Computed values

With DFT (PBEsol), we obtain for ScInY2N4 (C2/m) a bulk modulus B of 179 GPa.
Calculations on WRuIrCu (Pmmm) with SevenNet-0 (machine-learned potential) yield a bulk modulus B of 308 GPa.
With DFT (PBEsol), we obtain for Ba3Ca3BiSb2H3 (R32) a bulk modulus B of 35 GPa.
Calculations on NaAsSe2 (R3m) with PET-OMAD-S (machine-learned potential) yield a bulk modulus B of 42 GPa.